Simulation summary

Calculations on GaAlInB2N5 (Cm) with DSH yield a calculated band gap of 3.65 eV.
Calculations on ordered Mg₀.₇₅Zn₀.₂₅O (Pmmm) with r²SCAN0 yield a calculated band gap of 6.08 eV.
With revTPSS, we obtain for LaFe2C2 (I4/mmm) (+1.5% biaxial strain in the (001) plane) a calculated band gap of 0.00 eV.
With HSE, we obtain for CaCu₂Pb₂Sc (P3̄m1) (+1.5% equibiaxial strain in (0001), other strain components zero) a calculated band gap of 0.00 eV.
With optB86b-vdW, we obtain for AsBiGa₄In₂P₃Sb (C2) a calculated band gap of 0.00 eV.
Calculations on CsScTe2 (R-3m) with M06 yield a calculated band gap of 2.19 eV.
With N12-SX, we obtain for MgPbSSe (C2/m) a calculated band gap of 1.52 eV.
Calculations on HfPbZr (P4/nmm) (at the lattice parameters of HfZrSn) with r²SCAN+SOC yield a calculated band gap of 0.00 eV.